Computed values

Task: estimate the DFT (PBEsol) result for a silicon dopant on a zinc site (Si(Zn)) in cubic ZnTe (uncharged defect, silicon relaxed away from the ideal site, effectively an interstitial with an adjacent vacancy).
Answer: on-site force constant of Si (softest direction) 3.6 eV/Å², on-site force constant of Si (intermediate direction) 6.0 eV/Å² and on-site force constant of Si (stiffest direction) 6.0 eV/Å²